Computed values

compound & case & method & remark & log10(net TOF / s⁻¹) at 150 °C, without competing reactions & log10(net TOF / s⁻¹) at 250 °C, without competing reactions & log10(net TOF / s⁻¹) at 350 °C, without competing reactions \\
\hline
OH-terminated amorphous SiO₂ (4.1 OH nm⁻²) & reaction O-[C3H9Si]* + ZnEt2 → O-ZnEt* + [C3H9Si]Et (ZnEt2 = diethylzinc) at a full inhibitor layer of (dimethylamino)trimethylsilane (bound by SiMe3(NMe2) + H* → SiC3H9* + C2H7N; 2.8 per nm²), less one molecule per cell,, 1.45 nm² cell, gas at 10 Pa & transition-state theory on optB88-vdW//r2SCAN+rVV10 & not checked against measurements; one patch of a glass that a learned potential made; the slab has a lower form; with estimated vibrations & -19.4 & -15.8 & -13.4 \\